When an Y<sub>2</sub>Rh<sub>3</sub>Si(10-10) slab (P6<sub>3</sub>/mmc, hexagonal) (film 4.7 angstroms in thickness) is calculated with HSE06 (remark: doubtful: it includes the strain energy of another functional's geometry), the surface energy σ is 1.69 J m-2.
When the (100) surface of Cd4ZnSTe4 (Imm2) (4.4 Å film) is calculated with PBEsol, the surface energy σ is 0.25 J m-2.
We ran r2SCAN on the (100) surface of Na2LiPSe4 (I-4) (3.6 Å film) and found that its surface energy σ is 0.29 J m-2.
We ran PET-MAD-S 1.6 (machine-learned potential) on a Sc<sub>3</sub>As<sub>2</sub>S(10-10) slab (P-3m1, trigonal) (film 9.8 angstroms in thickness) and found that its surface energy σ is 1.92 J m-2.
When a Mg<sub>2</sub>AgInS<sub>4</sub>(010) slab (Cm, monoclinic) (film 8.1 angstroms in thickness) is calculated with r2SCAN+D4, the surface energy σ is 0.60 J m-2.
When a Ca<sub>3</sub>IrIn<sub>3</sub>Ge<sub>2</sub>(10-10) slab (P-62m, hexagonal) (film 19.0 angstroms in thickness) is calculated with PET-OMAD-S (machine-learned potential), the surface energy σ is 0.89 J m-2.
We ran HSE06 on the (110) surface of Sc3Pd2Cu (P4/mmm) (9.2 Å film) (remark: doubtful: it includes the strain energy of another functional's geometry) and found that its surface energy σ is 1.30 J m-2.
When a V<sub>3</sub>Si<sub>2</sub>(100) slab (P4/mbm, tetragonal) (film 12.6 angstroms in thickness) is calculated with LDA (remark: doubtful: it includes the strain energy of another functional's geometry), the surface energy σ is 3.10 J m-2.
We ran HSE06 on the (110) surface of Pt3Ni (Pmmm) (8.8 Å film) (remark: doubtful: it includes the strain energy of another functional's geometry) and found that its surface energy σ is 1.41 J m-2.
We ran SevenNet-0 (machine-learned potential) on the (111) surface of ZrCd3 (Pm-3m) (10.0 Å film) and found that its surface energy σ is 0.77 J m-2.
We ran PET-OMat-S (machine-learned potential) on the (010) surface of CaAl2O4 (P21/m) (9.4 Å film) and found that its surface energy σ is 0.90 J m-2.
We ran PBEsol on a TaCo<sub>6</sub>Si<sub>6</sub>(10-11) slab (P6/mmm, hexagonal) (film 7.3 angstroms in thickness) and found that its surface energy σ is 2.38 J m-2.
When a Sr<sub>8</sub>Ca(110) slab (I4/mmm, tetragonal) (film 17.6 angstroms in thickness) is calculated with r2SCAN+rVV10, the surface energy σ is 0.43 J m-2.
When the (110) surface of CsClF (I4/mmm) (12.0 Å film) is calculated with HISS (remark: doubtful: it includes the strain energy of another functional's geometry), the surface energy σ is 0.10 J m-2.
We ran HSE06 on the (110) surface of Al2SiS (I-42d) (7.8 Å film) and found that its surface energy σ is 0.78 J m-2.
When a MgGaAs(100) slab (C2, monoclinic) (film 7.4 angstroms in thickness) is calculated with HSE06, the surface energy σ is 0.48 J m-2.
We ran PBEsol+D3(BJ) on a Sr<sub>2</sub>AuIn<sub>3</sub>(010) slab (Cm, monoclinic) (film 7.3 angstroms in thickness) (remark: doubtful: it includes the strain energy of another functional's geometry) and found that its surface energy σ is 1.14 J m-2.
We ran WC on a ScNiP(001) slab (Pnma, orthorhombic) (film 3.5 angstroms in thickness) (remark: doubtful: it includes the strain energy of another functional's geometry) and found that its surface energy σ is 2.11 J m-2.
We ran r2SCAN on a ZrPd<sub>2</sub>Cu(100) slab (Pmmn, orthorhombic) (film 6.8 angstroms in thickness) and found that its surface energy σ is 1.63 J m-2.
When the (010) surface of Ag2AsS3 (Imm2) (17.1 Å film) is calculated with HSE06 (remark: doubtful: it includes the strain energy of another functional's geometry), the surface energy σ is 0.19 J m-2.
When a BaO<sub>4</sub>(100) slab (C2/c, monoclinic) (film 4.9 angstroms in thickness) is calculated with vdW-DF-cx (remark: doubtful: it includes the strain energy of another functional's geometry), the surface energy σ is 0.46 J m-2.
When a MgLaNi<sub>2</sub>Si<sub>2</sub>(11-20) slab (P-3m1, trigonal) (film 8.2 angstroms in thickness) is calculated with r2SCAN, the surface energy σ is 1.38 J m-2.
When a NbAuAl(11-20) slab (P-6m2, hexagonal) (film 13.1 angstroms in thickness) is calculated with MS-B86bl (remark: doubtful: it includes the strain energy of another functional's geometry), the surface energy σ is 1.75 J m-2.
When a Ti<sub>2</sub>Rh(110) slab (I4/mmm, tetragonal) (film 8.6 angstroms in thickness) is calculated with HSE06 (remark: doubtful: it includes the strain energy of another functional's geometry), the surface energy σ is 2.37 J m-2.
We ran MACE-MPA-0 (machine-learned potential) on an AgInSn<sub>2</sub>(110) slab (P4/mmm, tetragonal) (film 9.3 angstroms in thickness) and found that its surface energy σ is 0.37 J m-2.
We ran HSE06 on a Ta<sub>2</sub>VO<sub>6</sub>(010) slab (C2/m, monoclinic) (film 5.6 angstroms in thickness) and found that its surface energy σ is 1.14 J m-2.
When the (110) surface of CaZnIn4 (Cmcm) (8.6 Å film) is calculated with HISS (remark: doubtful: it includes the strain energy of another functional's geometry), the surface energy σ is 0.58 J m-2.
We ran PBEsol on the (10-10) surface of Al5Si (P-62m) (4.2 Å film) and found that its surface energy σ is 1.11 J m-2.
When the (100) surface of BaAg2SiSe2Te2 (C2) (11.0 Å film) is calculated with r2SCAN+rVV10+SOC (remark: doubtful: it includes the strain energy of another functional's geometry), the surface energy σ is 0.37 J m-2.
We ran WC on a Ba<sub>6</sub>Pt<sub>2</sub>Au(10-10) slab (P-31m, trigonal) (film 20.5 angstroms in thickness) (remark: doubtful: it includes the strain energy of another functional's geometry) and found that its surface energy σ is 0.75 J m-2.
We ran PBEsol on the (001) surface of Pb4S3Se (Pmmn) (16.8 Å film) and found that its surface energy σ is 0.40 J m-2.
We ran LDA on a MgB(11-20) slab (R-3m, rhombohedral) (film 7.8 angstroms in thickness) (remark: doubtful: it includes the strain energy of another functional's geometry) and found that its surface energy σ is 1.77 J m-2.